Simulation summary

Interstitial K in KO13P4Ta (P212121, orthorhombic) (at the allowed chemical potentials that minimize its formation energy) was studied in r2SCAN with HSE06 band edges (remark: further charges may be stable), where its formation energy with Fermi level at valence band top (charge +1) equals -2.56 eV and its formation energy with Fermi level at valence band top (charge 0) equals 1.52 eV. YAuGa6 (P4/mmm) was studied in r2SCAN meta-GGA, where its field gradient Vzz (Au) equals 10.2 ×10²¹ V/m², its field gradient's asymmetry (Au) equals 0.00, its quadrupole coupling size (Au) equals 135 MHz and its highest NQR line (Au) equals 67.3 MHz.